Simulation summary

Ni2GaSbO6 (space group R3), absolute temperature 300 K | r2SCAN+U | κ_ph: 14 W/(m K) | κ_lat without phonon-isotope scattering: 14 W/(m K) | lattice thermal conductivity at a grain size of 100 nm: 7.5 W/(m K) | lattice heat diffusivity: 4.5 mm²/s | C_V: 3.02 MJ/(m³ K) | heat-capacity-weighted phonon–phonon linewidth in per cent of frequency: 1.3
Al2Sn(BO3)2F2 (space group I41/amd), absolute temperature 600 K | r2SCAN | κ_ph: 2.2 W/(m K) | κ_lat without phonon-isotope scattering: 2.2 W/(m K) | lattice thermal conductivity at a grain size of 100 nm: 1.8 W/(m K) | lattice heat diffusivity: 0.86 mm²/s | C_V: 2.52 MJ/(m³ K) | heat-capacity-weighted phonon–phonon linewidth in per cent of frequency: 2.9
Zn2Si2SbAs3 (space group C2), absolute temperature 600 K | r2SCAN | κ_ph: 7.4 W/(m K) | κ_lat without phonon-isotope scattering: 7.5 W/(m K) | lattice thermal conductivity at a grain size of 100 nm: 3.8 W/(m K) | lattice heat diffusivity: 4.2 mm²/s | C_V: 1.77 MJ/(m³ K) | heat-capacity-weighted phonon–phonon linewidth in per cent of frequency: 1.4
pre-perovskite PbTiO3 (space group I4/m), at 300 K | r2SCAN | lattice thermal conductivity along the a axis: 1.1 W/(m K) | lattice thermal conductivity along the b axis: 1.1 W/(m K) | κ_lat (c axis): 3.0 W/(m K); vs experiment: PbTiO3 (P4mm): thermal conductivity 2 W/(m K) (single crystal)
La2CrSbO7 (space group Imma), at 300 K | r2SCAN+U | lattice thermal conductivity along the a axis: 3.9 W/(m K) | lattice thermal conductivity along the b axis: 4.5 W/(m K) | κ_lat (c axis): 4.4 W/(m K)
chromium phosphorus tetrasulfide (space group C2/m), absolute temperature 600 K | r2SCAN+rVV10 | lattice thermal conductivity along the a axis: 8.3 W/(m K) | lattice thermal conductivity along the b axis: 5.5 W/(m K) | κ_lat (c axis): 0.95 W/(m K)
Ag2Ga2GeO6 (space group C2/m), absolute temperature 600 K | r2SCAN | lattice thermal conductivity along the a axis: 6.9 W/(m K) | lattice thermal conductivity along the b axis: 6.4 W/(m K) | κ_lat (c axis): 9.6 W/(m K)
Ba3P6O6N8 (space group P-3), at 600 K | r2SCAN | lattice thermal conductivity along the a axis: 2.9 W/(m K) | lattice thermal conductivity along the b axis: 2.9 W/(m K) | κ_lat (c axis): 1.6 W/(m K)
PtSnS (space group Pca21), absolute temperature 300 K | r2SCAN | κ_ph: 13 W/(m K) | κ_lat without phonon-isotope scattering: 14 W/(m K) | lattice thermal conductivity at a grain size of 100 nm: 6.5 W/(m K) | lattice heat diffusivity: 6.7 mm²/s | C_V: 1.97 MJ/(m³ K) | heat-capacity-weighted phonon–phonon linewidth in per cent of frequency: 0.33
Mg4ZrN4 (space group P-1), absolute temperature 300 K | r2SCAN | κ_ph: 6.9 W/(m K) | κ_lat without phonon-isotope scattering: 6.9 W/(m K) | lattice thermal conductivity at a grain size of 100 nm: 4.4 W/(m K) | lattice heat diffusivity: 2.8 mm²/s | C_V: 2.45 MJ/(m³ K) | heat-capacity-weighted phonon–phonon linewidth in per cent of frequency: 2.2
SrCaMgBi2 (space group Cmc21), absolute temperature 600 K | r2SCAN+rVV10 | lattice thermal conductivity along the a axis: 1.1 W/(m K) | lattice thermal conductivity along the b axis: 0.68 W/(m K) | κ_lat (c axis): 0.54 W/(m K)
Ba3Ga2N4 (space group Pnna), absolute temperature 300 K | r2SCAN | κ_ph: 2.0 W/(m K) | κ_lat without phonon-isotope scattering: 2.1 W/(m K) | lattice thermal conductivity at a grain size of 100 nm: 1.7 W/(m K) | lattice heat diffusivity: 1.1 mm²/s | C_V: 1.94 MJ/(m³ K) | heat-capacity-weighted phonon–phonon linewidth in per cent of frequency: 2.5
YSb3O9 (space group P21/m), absolute temperature 300 K | r2SCAN | lattice thermal conductivity along the a axis: 12 W/(m K) | lattice thermal conductivity along the b axis: 15 W/(m K) | κ_lat (c axis): 11 W/(m K)
ytterbium oxysulfide (space group P-3m1), absolute temperature 300 K | r2SCAN | κ_ph: 15 W/(m K) | κ_lat without phonon-isotope scattering: 15 W/(m K) | lattice thermal conductivity at a grain size of 100 nm: 8.3 W/(m K) | lattice heat diffusivity: 6.5 mm²/s | C_V: 2.27 MJ/(m³ K) | heat-capacity-weighted phonon–phonon linewidth in per cent of frequency: 1.1
orthorhombic CrVO4 (space group Cmcm), at 300 K | r2SCAN+U | lattice thermal conductivity along the a axis: 29 W/(m K) | lattice thermal conductivity along the b axis: 26 W/(m K) | κ_lat (c axis): 29 W/(m K)
lanthanum(III) molybdate (space group C2/c), absolute temperature 300 K | r2SCAN | lattice thermal conductivity along the a axis: 1.7 W/(m K) | lattice thermal conductivity along the b axis: 1.3 W/(m K) | κ_lat (c axis): 1.3 W/(m K)
KSnAsS5 (space group Pbam), absolute temperature 300 K | r2SCAN+rVV10 | κ_ph: 0.52 W/(m K) | κ_lat without phonon-isotope scattering: 0.53 W/(m K) | lattice thermal conductivity at a grain size of 100 nm: 0.47 W/(m K) | lattice heat diffusivity: 0.36 mm²/s | C_V: 1.45 MJ/(m³ K) | heat-capacity-weighted phonon–phonon linewidth in per cent of frequency: 5.4
BiAlO3 (space group R-3), absolute temperature 300 K | r2SCAN+rVV10 | lattice thermal conductivity along the a axis: 18 W/(m K) | lattice thermal conductivity along the b axis: 18 W/(m K) | κ_lat (c axis): 3.3 W/(m K)
chromium(IV) fluoride (space group C2/c), absolute temperature 300 K | r2SCAN+U+rVV10 | κ_lat (c axis): 4.6 W/(m K)
SrMg2P2 (space group P-3m1), at 300 K | r2SCAN | lattice thermal conductivity along the a axis: 8.0 W/(m K) | lattice thermal conductivity along the b axis: 8.0 W/(m K) | κ_lat (c axis): 6.3 W/(m K)
MnHfSnO6 (space group P42nm), absolute temperature 300 K | r2SCAN+U | lattice thermal conductivity along the a axis: 16 W/(m K) | lattice thermal conductivity along the b axis: 16 W/(m K) | κ_lat (c axis): 14 W/(m K)
Zr3O (space group R32), at 600 K | r2SCAN (remark: metallic, and in good metals electrons carry most of the heat; by r2SCAN, their part is 7.2 W/(m K) at 300 K; the lattice part leaves out scattering by electrons, so may be too high) | κ_ph: 5.6 W/(m K) | κ_lat without phonon-isotope scattering: 5.8 W/(m K) | lattice thermal conductivity at a grain size of 100 nm: 4.3 W/(m K) | lattice heat diffusivity: 2.5 mm²/s | C_V: 2.23 MJ/(m³ K) | heat-capacity-weighted phonon–phonon linewidth in per cent of frequency: 1.4
LuZnPO (space group R-3m), absolute temperature 300 K | r2SCAN | κ_ph: 6.3 W/(m K) | κ_lat without phonon-isotope scattering: 6.4 W/(m K) | lattice thermal conductivity at a grain size of 100 nm: 3.9 W/(m K) | lattice heat diffusivity: 2.7 mm²/s | C_V: 2.30 MJ/(m³ K) | heat-capacity-weighted phonon–phonon linewidth in per cent of frequency: 2.0
phenacite-type zinc orthogermanate, absolute temperature 300 K | r2SCAN | lattice thermal conductivity along the a axis: 3.7 W/(m K) | lattice thermal conductivity along the b axis: 3.7 W/(m K) | κ_lat (c axis): 7.0 W/(m K)
strontium zinc oxysulfide (space group Cmc21), absolute temperature 300 K | r2SCAN | lattice thermal conductivity along the a axis: 5.5 W/(m K) | lattice thermal conductivity along the b axis: 4.2 W/(m K) | κ_lat (c axis): 6.1 W/(m K)
AgZnScF6 (space group P-31c), absolute temperature 300 K | r2SCAN | κ_ph: 1.4 W/(m K) | κ_lat without phonon-isotope scattering: 1.5 W/(m K) | lattice thermal conductivity at a grain size of 100 nm: 1.3 W/(m K) | lattice heat diffusivity: 0.58 mm²/s | C_V: 2.52 MJ/(m³ K) | heat-capacity-weighted phonon–phonon linewidth in per cent of frequency: 6.1
Ca2BiAlO6 (space group P21/c), absolute temperature 300 K | r2SCAN | κ_ph: 4.6 W/(m K) | κ_lat without phonon-isotope scattering: 4.6 W/(m K) | lattice thermal conductivity at a grain size of 100 nm: 3.3 W/(m K) | lattice heat diffusivity: 1.6 mm²/s | C_V: 2.77 MJ/(m³ K) | heat-capacity-weighted phonon–phonon linewidth in per cent of frequency: 2.2
BaCaCoN2 (space group C2/m), absolute temperature 300 K | r2SCAN | κ_ph: 4.9 W/(m K) | κ_lat without phonon-isotope scattering: 4.9 W/(m K) | lattice thermal conductivity at a grain size of 100 nm: 3.1 W/(m K) | lattice heat diffusivity: 2.6 mm²/s | C_V: 1.85 MJ/(m³ K) | heat-capacity-weighted phonon–phonon linewidth in per cent of frequency: 2.3
perovskite TmVO3, absolute temperature 300 K | r2SCAN+U | lattice thermal conductivity along the a axis: 6.7 W/(m K) | lattice thermal conductivity along the b axis: 5.6 W/(m K) | κ_lat (c axis): 6.0 W/(m K)
tetragonal molybdenum monoboride, absolute temperature 600 K | r2SCAN (remark: metallic, and in good metals electrons carry most of the heat; by r2SCAN, their part is 55 W/(m K) at 300 K; the lattice part leaves out scattering by electrons, so may be too high) | κ_ph: 21 W/(m K) | κ_lat without phonon-isotope scattering: 29 W/(m K) | lattice thermal conductivity at a grain size of 100 nm: 14 W/(m K) | lattice heat diffusivity: 5.6 mm²/s | C_V: 3.69 MJ/(m³ K) | heat-capacity-weighted phonon–phonon linewidth in per cent of frequency: 0.75
4H-tin(IV) sulfide, absolute temperature 600 K | r2SCAN+rVV10 | lattice thermal conductivity along the a axis: 7.4 W/(m K) | lattice thermal conductivity along the b axis: 7.4 W/(m K) | κ_lat (c axis): 0.95 W/(m K)
Y3AlO6 (space group Cmc21), absolute temperature 600 K | r2SCAN | lattice thermal conductivity along the a axis: 2.8 W/(m K) | lattice thermal conductivity along the b axis: 2.3 W/(m K) | κ_lat (c axis): 3.5 W/(m K)